DFT results

monoclinic Mg₂ZnCdSe₄ (Cm), +1% biaxial strain in the (010) plane
functional: DFT-r2SCAN
ΔE vs. the undeformed cell: 1.468 meV per atom
mean in-plane stress σ∥ (positive = tensile): 0.903 GPa

Cu3AgCl4 (I-42m), -0.8% biaxial strain in the (001) plane
functional: GFN1-xTB (tight binding)
ΔE vs. the undeformed cell: 0.292 meV per atom
mean in-plane stress σ∥ (positive = tensile): -0.261 GPa

hexagonal LaAuSn (P6₃mc), -2% biaxial strain in the (0001) plane
functional: r2SCAN+D3(BJ)
ΔE vs. the undeformed cell: 9.733 meV per atom
mean in-plane stress σ∥ (positive = tensile): -3.038 GPa

orthorhombic BaCaBi₂O₄I₂ (Amm2), +3% biaxial strain in the (001) plane
functional: SevenNet-0 (machine-learned potential)
ΔE vs. the undeformed cell: 12.61 meV per atom
mean in-plane stress σ∥ (positive = tensile): 2.686 GPa

trigonal Ba₃Sc₂ZrO₉ (P-3m1), +1.5% biaxial strain in the (11-20) plane
functional: MACE-MPA-0 (machine-learned potential)
ΔE vs. the undeformed cell: 3.989 meV per atom
mean in-plane stress σ∥ (positive = tensile): 2.755 GPa

monoclinic aluminium selenide (Cc), -1% biaxial strain in the (001) plane
functional: DFT-PBEsol
ΔE vs. the undeformed cell: 1.073 meV per atom
mean in-plane stress σ∥ (positive = tensile): -0.727 GPa

BeZn2STe2 (P63mc), +1.5% biaxial strain in the (11-20) plane
functional: DFT-PBEsol
ΔE vs. the undeformed cell: 3.926 meV per atom
mean in-plane stress σ∥ (positive = tensile): 1.806 GPa

Y2S2Se (Immm), +6.75% shear strain between [010] and [100]
functional: DFT-PBEsol
ΔE vs. the undeformed cell: 10.08 meV per atom
shearing stress: 1.794 GPa

β-mercuric sulfide, +1% biaxial strain in the (001) plane
functional: optPBE-vdW
ΔE vs. the undeformed cell: 0.478 meV per atom
mean in-plane stress σ∥ (positive = tensile): 0.305 GPa

monoclinic In₃GaPSb₃ (Pm), +1.5% shear strain between [001] and [010]
functional: CAM-B3LYP
ΔE vs. the undeformed cell: 0.889 meV per atom
shearing stress: 0.620 GPa

monoclinic Pb₂Sn₂HgS₅ (Cm), +1.5% biaxial strain in the (010) plane
functional: DFT-r2SCAN
ΔE vs. the undeformed cell: 3.127 meV per atom
mean in-plane stress σ∥ (positive = tensile): 1.244 GPa

rhombohedral VPbO₂ (R-3m), +3% uniaxial strain along [1-100], other dimensions held
functional: CHGNet 0.3.0 (machine-learned potential)
ΔE vs. the undeformed cell: 3.314 meV per atom
uniaxial stress (tension positive): 2.952 GPa